First-principles data

With r2SCAN+rVV10, we obtain for PtNb$_{2}$Te$_{6}$ in C2/m an atomic volume of 27.3 Å3/atom.
With DFT (r2SCAN), we obtain for VRuCoNi in Pmmm (remark: doubtful) a formation energy from the elements of -0.18 eV per atom.
With DFT (PBEsol), we obtain for the (001) surface plane of CsInBr$_{2}$ in C2/c (6.7 Å film) a surface energy per unit area of 0.06 J m-2.
Calculations on Zn on the Si site ($\mathrm{Zn_{Si}}$) in Ba$_{3}$SiO$_{5}$ in I4/mcm (1 in 4) with DFT (PBEsol) yield a total spin moment m$_{s}$ of the cell of 2 Bohr magnetons and a largest local magnetic moment (spin contribution) of 0.228 Bohr magnetons.